{"formula": "Ga2AsSb", "sg": "P1", "case": "neutral antimony-on-gallium antisite defect (site 4 of 4), 32-atom simulation cell", "xc": "DFT-r2SCAN", "average outward displacement of the defect's nearest neighbors [Å]": 0.259, "maximum displacement of a host atom from its unrelaxed position [Å]": 0.492}
{"formula": "Ga2PSb", "sg": "P1", "case": "neutral Ga-on-Sb antisite (site 1 of 2), 32-atom cell", "xc": "DFT-r2SCAN", "average outward displacement of the defect's nearest neighbors [Å]": -0.147, "maximum displacement of a host atom from its unrelaxed position [Å]": 0.241}